Computed values

Q: What does LDA give for HfO2 with the monoclinic P21/c structure, Be acceptors on 3.12% of the cation sublattice, O-site vacancies (1.56%) providing charge compensation (coherent with the (001) plane of the polar phase at +2% biaxial strain, in its own most stable orientation, one SQS supercell (Hf31BeO63)) (remark: not checked against measurements)?
A: The pseudocubic lattice parameter, shortest axis is 5.051 angstrom, the intermediate pseudo-cubic cell parameter is 5.092 angstrom and the long-axis lattice parameter of the pseudocubic cell is 5.286 angstrom.

Task: estimate the ωB97M-V/SMD//B3LYP-D4 with 12 explicit outer waters result for [Cu(HO2)3(H2O)2]- in aqueous media (square pyramidal, doublet, ligand bound by 3 O, protonated at O ×3; ligand, in any protonation state: peroxide).
Answer: total intrinsic atomic orbital (IAO) charge on the outer waters -0.39 e

Task: estimate the ωB97X-D3(BJ) result for gaseous GeH2Cl2⁺ (doublet, cation of: dichlorogermane).
Answer: distance between the central Ge atom and a coordinating H atom 1.511 angstrom, distance between the central Ge atom and a coordinating Cl atom 2.191 angstrom, bond angle ∠(Cl–Ge–Cl) 74 °, Cl–Ge–H angle 111 ° and bond angle ∠(H–Ge–H) 127 °

Q: What does HSE give for H at an interstitial site in monoclinic hafnium dioxide (P2_1/c, monoclinic) (N↑ − N↓ equivalent to 0 μB at q = +1 and 1 μB at q = 0, higher-lying local minimum at q = 0) (remark: one charge is never the lowest (negative U))?
A: The ΔQ (+1/0) is 2.31 amu^½ Å and the maximum ionic displacement between the +1 and 0 charge states is 0.19 angstrom.

Q: What does GGA-PBEsol give for Si on C's site next to a vacancy of C in C (Fd-3m) (in the lowest form on its migration path) (remark: the same calculation in r2SCAN missed its lab check)?
A: The lowest principal value of the force dipole tensor at defect charge q = -2, Fermi level at the top of the valence band (positive when it dilates the crystal) is -22.9 eV, the intermediate principal value of the force dipole tensor (elastic dipole, positive for dilation of the crystal) in the -2 charge state, E_F at the valence band top is 24.2 eV and the most positive principal value of the elastic dipole tensor for charge state -2, Fermi level pinned at the VBM (positive for an expansive defect) is 24.2 eV.

Q: What does ωB97M-V//ωB97X-D3(BJ) give for the gas-phase dissociative ionization e⁻ + Mo(C6H6)(CO) → Mo(CO) + C6H6⁺ + 2 e⁻ (remark: not checked against measurements; the double hybrid and the other functionals disagree)?
A: The thermodynamic threshold (T = 0 K) is 11.78 eV.

Task: estimate the ωB97X-D3(BJ) result for the gas-phase reaction MoF6 + Si(NH2)4 → Mo(NH2)F5 + SiF(NH2)3 (second reactant: a molecular model of an amino group; surface modeled: silicon nitride).
Answer: ΔS‡ (298 K, 1 bar, singlet path, vs. separated reactants) -183.2 J/(mol K) and ZPE contribution to ΔH‡ relative to the separated reactants on the singlet surface 13.3 kJ mol⁻¹

Task: estimate the PBEsol on rescaled r2SCAN geometries result for a freestanding [010]-oriented nanowire, 1.28 nm in diameter, of orthorhombic nickel monosilicide (Pnma, orthorhombic) (wire stoichiometry Ni18Si18, 36 atoms in the 1D unit cell, temperature 300 K, axial current flow) (remark: not checked against measurements).
Answer: ballistic conductance for a Fermi level shift of -0.2 eV 8.58 G₀, ballistic conductance for a Fermi level shift of -0.1 eV 8.26 G₀, ballistic conductance for a Fermi level shift of +0.1 eV 7.53 G₀ and ballistic conductance for a Fermi level shift of +0.2 eV 7.46 G₀

Task: estimate the GGA-PBEsol result for Er-doped anatase TiO2 with 2 Er substituting for Ti and 1 oxygen vacancy per 16 formula units (relaxed to zero stress, lowest-energy configuration sampled, SG P1) (remark: not checked against measurements; the anatase cell is probably only metastable).
Answer: lowest Γ-point optical phonon frequency (47-atom cell, no LO-TO splitting) 53 cm-1 and highest Γ-point optical phonon frequency (47-atom cell, without LO-TO splitting) 864 cm-1

Task: estimate the r2SCAN on HSE06 geometries result for the complex formed by a vacancy on the Si sublattice and antisite C on the Si sublattice in 4H-carborundum (4H polytype, charge -2, spin 1, on the hexagonal site of Si and the quasi-cubic site of Si, about C1 symmetry, nucleus: C with 3 Si at 1.80 to 1.81 Å, 3.39 Å from the atom with the most spin).
Answer: integrated spin magnetization in the atom's Voronoi volume 0.320 electrons

Task: estimate the rev-vdW-DF2//r2SCAN+rVV10 result for the reaction Hf(MeCp)2Me(OMe) → Hf(MeCp)2(OMe)* + Me* (Hf(MeCp)2Me(OMe) = methoxo(methyl)bis(methylcyclopentadienyl)hafnium) at a full inhibitor layer of 3-hexyne (bound by hexyne → C6H9* + ½ H2; 3.4 per nm²) on clean W(110) surface (lateral cell area: 1.48 nm²) (remark: not checked against measurements; a product has no bond to the surface, and might desorb).
Answer: reaction energy from the separated reactants to the adsorbed products 0.71 eV

Task: estimate the r²SCAN result for a single H2 molecule in an interstitial position in amorphous 1:2 In-Ga oxide (remark: a learned potential made the glass; not checked against measurements).
Answer: scatter (one standard deviation) among sites beside voids of the lowest single-step reaction barrier from H2 to one H on a metal atom and an OH group in charge state 0 0.20 eV and standard deviation across sites adjoining voids of the lowest barrier height ΔE‡ for one-step relocation of H2 (net charge 0) 0.55 eV

Task: estimate the transition-state theory on rev-vdW-DF2//r2SCAN+rVV10 result for the reaction Ru(tmm)(CO)3 → Ru(tmm)(CO)2* + CO (Ru(tmm)(CO)3 = tricarbonyl(trimethylenemethane)ruthenium) at a full inhibitor layer of methanesulfonic acid (bound by MeSO3H + OH* → CH3SO3* + H2O; 0.7 per nm²) on model SiOCH: methylated a-SiO2, 2.8 Si-CH3 nm⁻², 1.4 OH nm⁻² (supercell area 1.45 nm², p_gas = 10 Pa) (remark: not checked against measurements; one patch of a glass that a learned potential made; the slab may have a lower form; with estimated vibrations).
Answer: common logarithm of the net per-site reaction rate in s⁻¹ at 150 °C, competition from other reactions ignored -18.4, common logarithm of the net per-site reaction rate in s⁻¹ at 250 °C, competition from other reactions ignored -15.0 and common logarithm of the net per-site reaction rate in s⁻¹ at 350 °C, competition from other reactions ignored -12.7

Q: What does unimolecular rate theory on ωB97M(2)//PBE0-D3(BJ) give for gaseous Al(CH3)2Br (p = 10 Pa, p(N2) = 100 Pa) (remark: the same calculation in ωB97M-V missed its lab check on main-group rates)?
A: The log10 of the upper-bound overall first-order rate of one-step unimolecular decomposition in s⁻¹ at 100 °C is -31.0, the log10 of the upper-bound overall first-order rate of one-step unimolecular decomposition in s⁻¹ at 200 °C is -20.6, the log10 of the upper-bound overall first-order rate of one-step unimolecular decomposition in s⁻¹ at 300 °C is -13.9, the log10 of the upper-bound overall first-order rate of one-step unimolecular decomposition in s⁻¹ at 400 °C is -9.2 and the temperature at which the upper bound on the total single-step unimolecular decomposition rate constant reaches 0.01 s⁻¹ is 645 °C.

Task: estimate the r2SCAN-D4//ωB97X-D3(BJ) result for the gas-phase dissociative ionization e⁻ + Sb(NMe2)3 → Sb(NMe2)2 + NMe2⁺ + 2 e⁻ (remark: not checked against measurements; a ground state's spin is unsure; the ion is taken intact, though it has a lower isomer).
Answer: thermodynamic threshold (T = 0 K) 10.68 eV

Task: estimate the HSE result for orthorhombic Ti3B4 (Immm, orthorhombic) (crystal structure from r²SCAN, cell edges a, b, c in order of increasing length).
Answer: average Fermi velocity 6.04 ×10⁵ m/s

Q: What does B2GP-PLYP-D3(BJ)//ωB97X-D3(BJ) give for the gas-phase dissociative ionization e⁻ + ZnEt(NHtBu) → ZnEt⁺ + NHtBu + 2 e⁻ (remark: not checked against measurements)?
A: The thermodynamic threshold (T = 0 K) is 10.26 eV.

Q: What does r²SCAN give for a Si dangling bond (backed by two O and one Si) with added OH near the interface of SiO2 on Si(110) (1.4 Å into the amorphous SiO2 from interface 1) (remark: one site in one model; shallow levels aren't counted; a lower structure may be missing)?
A: The defect charge stable across the Si bandgap is 0.00 e.

Task: estimate the r²SCAN result for an In atom (bonded to 6 O; 3.73 Å from the defect) at an O vacancy holding one H (charge +1; as H on metal; the missing O was bonded to 4 In; nearest metals In at 2.2 Å, In at 2.2 Å, In at 2.3 Å, In at 2.3 Å and In at 3.4 Å) in amorphous 10:1:1 indium-gallium-zinc oxide (remark: such values missed their lab check, which had only other elements; a learned potential made the glass).
Answer: ¹¹⁵In C_Q -220 MHz and asymmetry parameter of the nuclear quadrupole interaction 0.83

Q: What does ωB97X-D3(BJ) give for the transition state of the gas-phase reaction Hf(CH3)2Cp2 + C6H5OH → Hf(OC6H5)(CH3)Cp2 + CH4 (singlet path; second reactant: a molecular model of a phenolic hydroxyl; surface modeled: an oxidised carbon mask, or a resist)?
A: The length of the forming H–C bond is 1.49 angstrom and the Mayer bond order (MBO) of the H–C bond being formed is 0.35.

Q: What does RPBE//rev-vdW-DF2 give for surface decomposition of SiClF3* to SiF3* + Cl* on the Si termination of tetragonal-phase WSi2(112)?
A: The E_TS relative to the gas-phase reactant is 0.82 eV.

Task: estimate the r²SCAN result for a Ga atom (bonded to 5 O and 1 H; to 6 O without the defect; 2.07 Å from the defect) at an O vacancy holding one H (charge -1; as H on metal; the missing O was bonded to 2 In, 1 Ga and 1 Zn; nearest metals Zn at 1.6 Å, Ga at 2.2 Å, In at 2.4 Å, Ga at 3.1 Å and In at 3.3 Å) in amorphous InGaZnO4 (remark: such values missed their lab check; a learned potential made the glass; metals trap two of the electrons, and in HSE06 such forms are almost never as stable as charge +1).
Answer: ⁷¹Ga quadrupolar coupling constant C_Q 19.5 MHz and asymmetry parameter of the nuclear quadrupole interaction 0.17

Q: What does r2SCAN-D4//ωB97X-D3(BJ) give for the gas-phase dissociative electron attachment e⁻ + HfCp2Br2 → HfCp2Br + Br⁻ (remark: not checked against measurements)?
A: The thermodynamic threshold (T = 0 K) is 0.60 eV.

Q: What does ωB97M-V/C-PCM//B3LYP-D4 with no outer waters give for the reaction of [Ag(H2O)5]⁺ with C3H3N2⁻ in water yielding dissolved [Ag(C3H4N2)(OH)] plus 4 H2O (ligand, in any protonation state: imidazole) (remark: the same calculation in ωB97M-V/SMD missed its lab check; a structure keeps a stray imaginary mode)?
A: The decadic logarithm of the complexation constant at 25 °C is 13.4.